First-principles data

| crystal | symmetry | system | theory | result |
|---|---|---|---|---|
| VMoTe4 | Cm | sheet, 2 layers | mBEEF | calculated band-gap energy 0.0 eV |
| AlGdO3 perovskite | Pnma | (100) facet, 10.6 Å film | DFT-PBEsol | avg. NN distance rNN 1.950 Å; film thickness t from the outermost nuclear positions 9.840 Å; separation of the closest pair of atoms 1.822 Å |